First-principles data

r2SCAN run on aluminium thiophosphate (P4̄2c, tetragonal) (remark: without LO-TO splitting) finished: highest zone-center phonon = 595 cm⁻¹
at 0 K, r2SCAN run on Na₆Nb₃SbO₄(PO₄)₆ (P1, triclinic) finished: largest clamped Pockels coefficient r = 18.62 pm/V, largest clamped n³r = 115.9 pm/V, largest clamped n³r over the permittivity along the field = 6.57 pm/V